compound  space group  case  method  remark  result
aqueous conversion of [Bi(C2H3O2)2(H2O)5]⁺ (distorted dodecahedral, singlet, ligand bound by 3 carboxyl O) to [Bi(C2H3O2)2(H2O)3]⁺ (capped trigonal prismatic, singlet, ligand bound by 4 carboxyl O)  -  balanced by liquid water; ligand, in any protonation state: acetate  ωB97M-V/SMD//B3LYP-D4 with no outer waters  not checked against measurements  ΔG° at 25 °C -17.8 kJ/mol
bare β-Ga2O3(010) slab  -  etch step *OH + *OH → *O + H2O(g) (H2O forming from OH and a neighbouring OH; once the site has reacted with 2 HF), 1.37 nm² slab model  r²SCAN+rVV10  not checked against measurements; a higher saddle may lie on the way; the initial surface may have a lower form; the saddle covers only a later part of the step; the surface is metastable, as it has a lower form  energy barrier 1.75 eV
clean InP(110) surface  -  etch step *In + *PH2 + HBr(g) → *In-Br + PH3(g) (HBr turning PH2 into PH3; once the site has reacted with 2 HBr), A = 1.47 nm² per surface cell  RPBE//r²SCAN+rVV10  not checked against measurements; a better way to the gas may need less; a lower path may exist; the reference surface relaxed to a lower form  overall barrier height with desorption, max(Ej − Ei) for state j after state i 0.49 eV
OH-terminated Si(111) (one OH per surface Si atom)  -  band of the symmetric Si-O stretch of O bonded to two Si (mixed with the symmetric Si-C stretch of CH3 bonded to Si; one mode per cell) at the reacting site after the step O-H* + SiMe3(NMe2) → O-SiMe3* + HNMe2, A_cell = 1.2 nm²  rev-vdW-DF2  an idealized termination; the product may have lower forms  harmonic vibrational frequency 504 cm^-1
amorphous Ga-Zn oxide (Ga:Zn = 5:1)  -  O atom (neighbours Ga at 1.83 Å (which has 4 O), Zn at 1.91 Å (3 O), Ga at 1.99 Å (5 O); 2.87 Å from the defect) at an O vacancy holding one H (charge +1; as H on metal; the missing O was bonded to 2 Ga and 1 Zn; nearest metals Ga at 2.0 Å, Ga at 2.0 Å, Zn at 2.6 Å, Ga at 3.1 Å and Ga at 3.3 Å)  r2SCAN  not checked against measurements; a learned potential made the glass; without the cell's charged background, about 0.2 eV higher per unit of positive charge; with the core hole its sign may differ  O 1s binding energy shift without final-state effects, relative to the O average in the defect-free film 0.31 eV; initial-state oxygen 1s core-electron binding energy minus that of the same atom without the defect 0.45 eV
Ta  P42/mnm  Ir on Ta's site, the lowest of the inequivalent sites  RPBE on r²SCAN geometries  not checked against measurements  solution energy of Ir relative to bulk Ir -1.89 eV
α-quartz SiO2(0001) with 9.7 geminal silanols per nm² and 6.3 per nm² of OH replaced by fluorine  -  recoil ejection of SiF2 from the surface, one trajectory at 0 K in a 1.44 nm² cell, SiF2 recoiling as a unit along the outward normal with 17.77 eV, with 2 Si-O bonds to the surface and Si 1.28 Å under the highest atom, departing fragment: kicked atoms with clinging ligands, less any broken away  r²SCAN molecular dynamics  may be off, as the trajectory didn't conserve energy well  greatest force pulling the departing fragment back 9.43 eV/Å; rise of the departing fragment at the peak restoring force 1.28 Å
bare C54-TiSi2(001)  -  Cl atom (bonded to Ti of the surface; one of 3 alike) of reacted PCl3 (split into P (on Si and Ti) and 3 × Cl (on Ti)), coverage 0.64 per nm²  r²SCAN ΔSCF on r²SCAN+rVV10 geometries  not checked against measurements; the thin slab distorts; the surface is metastable, as it has a lower form; other products may be lower  Cl 2p3/2 binding energy shift relative to Cl bonded to P in gas-phase PCl3 (work function of the adsorbate-free surface added) -4.81 eV; Cl 2p3/2 BE shift, initial-state part (adsorbate-free surface WF added, reference: Cl bonded to P in gas-phase PCl3) -2.10 eV; Cl 2p3/2 BE shift due to final-state effects, referenced to Cl bound to P in PCl3 vapor (WF of the adsorbate-free surface added to the BE) -2.71 eV
ruthenium (Ru)  P63/mmc, hexagonal  B-H pair (interstitial B and interstitial H), 96-site cell, pair separation 4.26 Å, no common host neighbours, B with 6 and H with 6 Ru neighbours  r2SCAN  -  relaxation volume difference ΔΩ_rel (pair minus sum of isolated defects) -0.1 Å^3; maximum displacement d_max of the host atoms 0.13 Å; net Bader charge of boron -0.05 e; nearest B–Ru separation 2.02 Å; net Bader charge of hydrogen -0.20 e; nearest H–Ru separation 1.92 Å
reaction Pt(CH3)(cod)* → Pt(cod)* + CH3* on Pt(111)  -  cod: 1,5-cyclooctadiene  harmonic transition-state theory on rev-vdW-DF2  this method missed its lab check on barriers  log10 of the forward rate constant in s⁻¹ at 200 °C 9.0; log10 of the forward rate constant in s⁻¹ at 300 °C 9.8; log10 of the forward rate constant in s⁻¹ at 400 °C 10.3; log10 kb (s⁻¹ per site, unit coverages) at 300 °C 1.1
MgZnO2 (Pmc2₁) containing 6.6×10²⁰ cm⁻³ Ge dopants on Zn sites (Ge occupancy of 3.12% of the Zn sites)  -  ordered alloy, neutral dopants (periodic supercell), pristine r2SCAN lattice, site symmetry Cs, spin-orbit coupling excluded  r2SCAN  not checked against measurements; another form is close in energy, and other methods may prefer it  computed mean energy of the second-lowest impurity band in the gap above the valence band edge 1.58 eV; computed bottom of impurity band 2 in the band gap, counted from lowest, above the valence-band edge 1.49 eV; computed upper edge of the second-lowest dopant-induced band in the band gap above the valence-band maximum 1.60 eV; electron occupancy of the next-to-lowest impurity band in the gap 100 %; share on Ge of the second-lowest impurity band in the gap 24 %; share of the second-lowest impurity band in the gap residing on Ge's neighboring atoms 52 %
m-zirconia  -  chlorine-aluminum pair (ClO–AlZr), charge -1, spin 1/2, on the O site with 3 Zr at a mean 2.09 Å, about C1 symmetry, nucleus: Zr with 7 O at 2.05 to 2.30 Å, 3.29 Å from the atom with the most spin  PBEsol on HSE06 geometries  hardly checked against measurements for such a metal; the orbital term is left out, and may be large; the isotropic part lacks core polarization  anisotropic component (A∥ − A_iso)/2 of the ⁹¹Zr hyperfine tensor -1.51 MHz
arsenic grain-boundary diffusion along the CSL Σ5 (210)[001] symmetric tilt boundary in face-centred cubic rhodium  -  -  RPBE  the same calculation in r2SCAN missed its lab check  segregation energy referenced to the solute's lowest-energy site in bulk Rh (negative values favor segregation) -1.17 eV
amorphous 1:2:1 indium-gallium-zinc oxide  -  O atom (bonded to 1 In, 2 Ga and 1 Zn; 3.07 Å from the defect) at interstitial H (charge +1; as a hydroxyl; nearest metals Ga at 2.4 Å, Ga at 2.4 Å, Zn at 2.6 Å, Zn at 2.7 Å and In at 2.8 Å)  r2SCAN  such values missed their lab check; a learned potential made the glass  C_Q (e²qQ/h) of ¹⁷O 1.15 MHz; ηQ 0.56
bare Ge(100) p(2×2) surface with tilted dimers  -  N atom (bonded to 2 N) of intact adsorbed benzotriazole, adsorbed at a surface density of 0.78 × 10¹⁴ per cm²  r²SCAN+rVV10  -  minimum N–N bond length 1.30 Å; longest N–N bond length 1.32 Å; height above the topmost non-hydrogen atom of the adsorbate-free surface 0.9 Å
amorphous 2:3:1 indium-gallium-zinc oxide  -  In atom (neighbours O at 2.03, 2.09 and 2.10 Å; H at 1.72 Å; nearest metal In at 3.16 Å; 1.72 Å from the defect) at an O vacancy holding two H (charge 0; as two H on metals; the missing O was bonded to 2 In and 1 Ga; nearest metals Ga at 1.8 Å, In at 2.1 Å, In at 2.5 Å, Ga at 3.0 Å and Zn at 3.0 Å)  r2SCAN  not checked against measurements; a learned potential made the glass; with the core hole its sign may differ  In 1s binding energy shift without final-state effects, relative to the In average in the defect-free film 0.32 eV; initial-state indium 1s core-electron binding energy minus that of the same atom without the defect 0.34 eV
a-In-Zn-O (cation ratio In:Zn = 5:1)  -  In atom (with a share of the trapped electrons; neighbours O at 2.16, 2.26, 2.28 and 2.29 Å; nearest metal In at 2.86 Å; 1.73 Å from the defect) at an O vacancy with one H 2.1 Å away (charge -1; as H on metal; the missing O was bonded to 3 In; the metals nearest to the vacant site are In at 1.7 Å, In at 1.8 Å, In at 2.2 Å, In at 3.6 Å and In at 3.9 Å)  r2SCAN  not checked against measurements; a learned potential made the glass; the structure isn't a minimum in HSE06; metals trap two of the electrons, and in HSE06 such forms are almost never as stable as charge +1; without the cell's charged background, about 0.2 eV higher per unit of positive charge; with the core hole its sign may differ  In 1s binding energy shift without final-state effects, relative to the In average in the defect-free film 0.66 eV; initial-state indium 1s core-electron binding energy minus that of the same atom without the defect 0.28 eV
excess chlorine atom in a-Ru70Ta30  -  in one cell, at the highest saddle of the easiest endless path, with nearby atoms Ru 2.22, Ta 2.30, Ta 2.42, Ru 2.44, Ru 2.61, Ta 2.77, Ta 2.79 Å away, without zero-point energy  RPBE on rescaled r²SCAN geometries  not checked against measurements; for H in metallic glasses such barriers are mostly above the measured ones; a learned potential made the glass  activation energy of permeability (per atom, from Cl2 gas) 3.40 eV
elementary step Cu(dmap)2* → Cu(CH3N(CH3)CH2C(CH3)O)(dmap)* + H* over Al-terminated θ-phase CuAl2(001) carrying 5.5 C2H5 nm⁻²  -  1.83 nm² cell, dmap: 1-dimethylamino-2-propoxide  optB88-vdW//rev-vdW-DF2  the same calculation in rev-vdW-DF2 missed its lab check on clean surfaces' barriers; the surface itself rearranges; the layer rearranges into a higher form than its reference, and a lower one may exist; the clean surface was searched harder than the layer  change in apparent activation energy relative to the clean surface, both measured from the gas phase 4.52 eV
c-boron arsenide  -  substitutional titanium on the boron site (TiB), total magnetization (μB): 0 for q = +1, 1 for q = 0, metastable minimum for q = +1  HSE06  such barriers missed their lab check, and real ones can be far lower  Eb,p (classical, CC diagram, q = 0 before capture) 0.46 eV; Marcus-theory energy barrier to hole capture, initial charge 0 0.46 eV
first transition state in the aqueous cleavage of the Hf-O bond of Hf(OH)3-OTi(OH)3 (a cluster model of doped or mixed HfO2) by HF with H3O⁺  -  3 further explicit waters, etchant at 1 mol/L, its parts already together, a path on which the metal first binds the new group; at this point: Hf-F forms  B3LYP-D4/C-PCM  -  imaginary frequency (absolute value) 109 cm^-1; entering group–reaction centre–leaving group angle 78 degrees
β-Ga2O3 (space group C2/m) doped with 1.6×10²¹ cm⁻³ Re (4.17% substitution on the Ga sublattice)  -  r2SCAN cell dimensions of the dopant-free crystal, periodic neutral dopants on 6-coordinate sites with O ligands, local point group m, spin-orbit effects excluded  HSE06 on r²SCAN geometries  not checked against measurements  zone-folding-corrected conduction-band group velocity relative to the undoped band's, at the Fermi level that one electron per dopant would give 0.98; unfolded conduction-band spectral weight at the Fermi level expected for one electron per dopant 97 %; Re contribution to the conduction band at the energy reached by filling it with one electron per dopant 0.9 %; pre-doping CB weight on the replaced atom at EF for 1 e⁻ per dopant 2.1 %
platinum dialuminide (PtAl2)  Fm-3m, cubic  substitutional tantalum on the platinum site (TaPt)  r2SCAN  not checked against measurements  heat of solution of tantalum (references: bulk Ta and bulk Pt) 5.25 eV
H interstitial near the amorphous La2O3/amorphous SiO2 interface  -  depth of 3.5 Å in amorphous SiO2 from interface 2, 1 O neighbor(s) in charge state +1, 1 Si neighbor(s) in charge state -1  HSE06  one site in one model; its depth differs with its charge  net spin magnetic moment in charge state +1 0.00 μB; d(H–O), shortest bond of the H atom, q = +1 0.961 Å; IAO charge on the hydrogen atom (q = +1) 0.42 e